First-principles data

When anti-CdI2-type dititanium oxide [P-3m1, No. 164] is calculated with GGA-PBEsol, the E_f is -1.91 eV per atom.

We ran r²SCAN on CaRaGe [Pnma, No. 62] and found that its E_f is -0.62 eV per atom.

When Pt5RhO8 [P-4m2] is calculated with GGA-PBEsol, the E_f is -0.54 eV per atom.

When MnFe7C [I4mm] is calculated with r²SCAN, the E_f is 0.08 eV per atom.

We ran GGA-PBE on U2BaTe4 [Cmcm, No. 63] and found that its E_f is -0.93 eV per atom.

When Cr2TlSbO6 [R-3, No. 148] is calculated with r2SCAN+rVV10, the E_f is -1.89 eV per atom.

When AgTl2SbS4 [Cc, No. 9] is calculated with r2SCAN+rVV10, the E_f is -0.28 eV per atom.

We ran r²SCAN on Ga10FeLa2 [I4/mmm, No. 139] and found that its E_f is -0.46 eV per atom.

When AlAuLu [Pnma, No. 62] is calculated with r²SCAN, the E_f is -0.84 eV per atom.

When Zn2Ni5Ge [Pmm2, No. 25] is calculated with r²SCAN, the E_f is -0.19 eV per atom.

When V3KO5 [P21, No. 4] is calculated with r2SCAN+U, the E_f is -2.40 eV per atom.

We ran r²SCAN on Cu2YBaO5 [P4/mmm, No. 123] and found that its E_f is -2.12 eV per atom.

We ran r2SCAN+rVV10 on Na2CuBe3P3 [Imm2] and found that its E_f is -0.41 eV per atom.

When potassium hexaiodorhenate(IV) [P4/mnc, No. 128] is calculated with r2SCAN+rVV10, the E_f is -0.79 eV per atom.

We ran r²SCAN on BaLi2F4 [I422, No. 97] and found that its E_f is -3.50 eV per atom.

We ran r2SCAN+U on VRb2Cl6 [I4/mmm, No. 139] and found that its E_f is -1.77 eV per atom.

When MgLa2Ag2Te5 [R3m, No. 160] is calculated with r2SCAN+rVV10, the E_f is -1.12 eV per atom.

When Fe2BaS3 [Cmcm, No. 63] is calculated with r²SCAN, the E_f is -1.23 eV per atom.

We ran r²SCAN on Cs2CuP [Cmcm] and found that its E_f is -0.40 eV per atom.

We ran r2SCAN+U on NbFe2LiO6 [Fdd2, No. 43] and found that its E_f is -2.19 eV per atom.

We ran r²SCAN on Ir2GdB2 [I4/mmm, No. 139] and found that its E_f is -0.75 eV per atom.

When wurtzite-derived MoZn3N4 is calculated with HSE, the E_f is -0.23 eV per atom.

When RbH2I2 [P-4m2, No. 115] is calculated with r²SCAN, the E_f is -0.69 eV per atom.

When cubic perovskite OsBaO3 is calculated with r²SCAN, the E_f is -1.90 eV per atom.

We ran HSEsol on TlFrGeBr6 [F-43m, No. 216] and found that its E_f is -0.96 eV per atom.

When Rh3Cr [P63/mmc, No. 194] is calculated with r²SCAN, the E_f is -0.13 eV per atom.

When CrSb3 [Im-3] is calculated with r2SCAN+rVV10, the E_f is -0.05 eV per atom.

We ran r²SCAN on Ca2NiSi2 [C2/m] and found that its E_f is -0.55 eV per atom.

When ScRbI3 [Pnma, No. 62] is calculated with r2SCAN+rVV10, the E_f is -1.41 eV per atom.

When Sn6Fe6Zr [P6/mmm, No. 191] is calculated with GGA-PBE, the E_f is -0.07 eV per atom.

We ran r²SCAN on Cr2MoC2 [Cmcm, No. 63] and found that its E_f is 0.07 eV per atom.

When K2SrSe2O8 [R-3m, No. 166] is calculated with r²SCAN, the E_f is -1.71 eV per atom.